Calculated properties

When K migration by the vacancy mechanism in IrO2 (P42/mnm) (on Ir's site, paired with a vacancy of Ir) is calculated with PBEsol on r2SCAN geometries (remark: the same calculation in r2SCAN missed its lab check; a structure wasn't relaxed in its final electronic state; an upper bound), the extrinsic diffusion activation energy (fixed vacancy concentration) is 3.96 eV.
We ran r2SCAN-D4/SMD//B3LYP-D4 on the aqueous cleavage of the Si-O bond of SiF3-OSiH3 (a cluster model of SiO2) by HF (no further explicit waters, etchant at 1 mol/L, associative path) (remark: this method missed its lab check) and found that its Gibbs free energy barrier at 25 °C (largest rise from the reactants or any preceding minimum) is 92.6 kJ/mol and its log10 of the Eyring rate constant per bond (s⁻¹) at 25 °C and 1 M etchant is -3.4.
When the gas-phase ligand exchange MoO2Br2 + GeH4 → MoH(O)2Br + GeH3Br is calculated with transition-state theory with Eckart tunneling on PBE0-D3(BJ)//ωB97X-D3(BJ) (remark: not checked against measurements), the base-10 logarithm of the limiting high-pressure rate constant k_∞ in cm³ molecule⁻¹ s⁻¹ at 100 °C is -29.4, the base-10 logarithm of the limiting high-pressure rate constant k_∞ in cm³ molecule⁻¹ s⁻¹ at 200 °C is -26.0, the base-10 logarithm of the limiting high-pressure rate constant k_∞ in cm³ molecule⁻¹ s⁻¹ at 300 °C is -23.7 and the base-10 logarithm of the limiting high-pressure rate constant k_∞ in cm³ molecule⁻¹ s⁻¹ at 400 °C is -22.1.
When diffusion of P along the coincidence interface between Ir(111) and N-terminated TiN(111) (16:13 coincidence cell, rotation angle 13.9°, TiN strained by 0.8% and 0.8%) is calculated with RPBE (remark: the same calculation in r2SCAN missed its lab check; an idealized interface), the segregation energy relative to the most stable site in bulk Ir (negative = favourable) is -2.44 eV.
When I_ad on free-standing ML 2H-MoSe2 is calculated with HSE06 (remark: such sites, shapes and spins missed their lab check), the total spin moment, charge state +1 is 0.0 μB, the d(I–Se) to the nearest neighbour at q = +1 is 2.53 Å, the height of the I atom above the outermost atomic plane (q = +1) is 2.40 Å, the Bader charge of I for the defect in charge state +1 is 0.09 e, the total spin moment, charge state 0 is 1 μB and the d(I–Se) to the nearest neighbour at q = 0 is 2.97 Å.
We ran DD-r2SCAN on the Ni_{i} defect in α-aluminium oxide (total spin moment of 0 μB in the 0 charge state and 1 μB in the -1 charge state) (remark: one charge is never the lowest (negative U); from an extrapolated curve; such values missed their lab check) and found that its Franck–Condon shift d_FC in charge state -1, from the geometry of charge state 0 is 1.81 eV and its S_HR in charge state -1, from the geometry of charge state 0 is 46.
When the exchange reaction WH2(O)Cl2(g) + BH3(g) → WH3(O)Cl(g) + BH2Cl(g) is calculated with r2SCAN-D4//ωB97X-D3(BJ) (remark: not checked against measurements), the heat of reaction ΔH at 298 K is 8.4 kJ/mol.
When Mg at the Σ7(321)[-111] symmetric tilt GB in fcc Cu (boundary loaded with 1.05 solute atoms per nm²) is calculated with RPBE (remark: the same calculation in r2SCAN missed its lab check), the strongest-binding-site segregation energy, relative to the most stable site in bulk Cu (negative if bound) is -0.57 eV.